Calculated properties

formula & system & functional & remark & initial-state Zn 1s core-level shift (CLS) from the mean Zn binding energy in the defect-free film [eV] & Zn 1s binding energy shift without final-state effects, relative to the same atom in the absence of the defect [eV] \\
\hline
am-InGaZnO$_4$ & Zn atom (bonded to 5 O; 3.78 Å from the defect) at an O vacancy (charge 0; the missing O was bonded to 3 In and 1 Ga; nearest metals Ga at 1.8 Å, In at 2.0 Å, In at 2.3 Å, In at 2.6 Å and Ga at 3.6 Å) & r2SCAN & not checked against measurements; a learned potential made the glass; it may ionize in a larger cell; with the core hole its sign may differ & 0.34 & 0.18 \\